DFT results

HISS gives GaGeMn4 (Cmcm) (remark: doubtful: it includes the strain energy of another functional's geometry) a mixing energy relative to Mn2Ge and Mn2Ga in the I4/mmm structure of -24.69 meV per atom.